ordered Cs0.75Rb1.25O (space group R3m) was studied in GGA-PBEsol, where its formation energy equals -1.02 eV per atom.
LiHS (space group Ama2) was studied in SevenNet-0 (machine-learned potential), where its formation energy equals -0.79 eV per atom. When LiHS (phase not stated) is measured, the formation enthalpy is -254.4 kJ/mol.
GdRu2Pb2 (space group I4/mmm) was studied in r2SCAN meta-GGA, where its formation energy equals 0.09 eV per atom.
Sn4Ge3Si3 (space group R3m) was studied in SevenNet-0 (machine-learned potential), where its formation energy equals 0.11 eV per atom.
Within r2SCAN+D3(BJ), ordered WS1.5Se0.5 (space group Pmm2) is found to have a formation energy of -0.88 eV per atom.
MgCd5S3Se3 (space group P3m1) was studied in SevenNet-0 (machine-learned potential), where its formation energy equals -0.75 eV per atom.
Within PW91, a freestanding sheet of MoZrSe4 (remark: doubtful: it includes the strain energy of another functional's geometry) is found to have a formation energy of -0.86 eV per atom.
TiZr3Se4Te4 (space group P3m1) was studied in PBE+D3(BJ), where its formation energy equals -1.07 eV per atom.
K2PdF4 (space group P4/mmm) was studied in TPSS (remark: doubtful: it includes the strain energy of another functional's geometry), where its formation energy equals -2.15 eV per atom.
Within PET-OMat-S (machine-learned potential), MnFeNi2 (space group Pmmm) (remark: not the ground state; doubtful: it relaxed to a cell whose proportions differ from the given one's by over 8%) is found to have a formation energy of -0.03 eV per atom.
Within PW91, RuRhCo2 (space group P4/mmm) (remark: doubtful: it includes the strain energy of another functional's geometry) is found to have a formation energy of 0.17 eV per atom.
Within rev-vdW-DF2, TiSi2C3 (space group P3m1) is found to have a formation energy of 0.43 eV per atom.
NaLiNb2O6 (space group R32) was studied in GGA-PBEsol, where its formation energy equals -2.61 eV per atom.
Ba3ZrSn2O9 (space group P-3m1) was studied in GGA-PBEsol, where its formation energy equals -2.68 eV per atom.
MgZrO3 (space group Amm2) was studied in SevenNet-l3i5 (machine-learned potential), where its formation energy equals -2.70 eV per atom.
Co2MoVP4 (space group P-6m2) was studied in DFT-LDA, where its formation energy equals -0.79 eV per atom.